Simulation summary

- Zr2PN [P6_3/mmc, no. 194]: r2SCAN N(EF) 0.14 per eV per atom
- La3AgN3 [P4/mmm]: r2SCAN N(EF) 0.32 per eV per atom
- Nb15Ti [Pm-3m, no. 221]: r2SCAN N(EF) 1.43 per eV per atom
- La5Bi4S [Immm]: r2SCAN+rVV10 N(EF) 0.31 per eV per atom
- GaCu2SrF8 [P-1, no. 2]: r2SCAN+U N(EF) 0.47 per eV per atom
- Ga6InSc5 [Immm, no. 71]: r2SCAN N(EF) 0.42 per eV per atom
- Zn5Cu2Rh [I4/mmm, no. 139]: r2SCAN N(EF) 0.26 per eV per atom
- Ag12Al3Sn [P4/mmm]: r2SCAN N(EF) 0.31 per eV per atom
- VPt2Se6 [P2_1/m, no. 11]: r2SCAN+rVV10 N(EF) 0.16 per eV per atom
- NiSbSe4 [P2/m, no. 10]: r2SCAN+rVV10 N(EF) 0.33 per eV per atom
- PdRhLa2As2O2 [P-4m2, no. 115]: r2SCAN N(EF) 0.40 per eV per atom
- Sn4Ni4Sc3 [Immm, no. 71]: r2SCAN N(EF) 0.57 per eV per atom
- Ga2Pt2TiCa [P-3m1, no. 164]: r2SCAN N(EF) 0.53 per eV per atom
- CoCuTe4 [C2/m, no. 12]: r2SCAN N(EF) 0.38 per eV per atom
- TiSeS [P2/m, no. 10]: r2SCAN+rVV10 N(EF) 0.097 per eV per atom
- Sn4CuIr3Sr2 [P-4m2, no. 115]: r2SCAN N(EF) 0.60 per eV per atom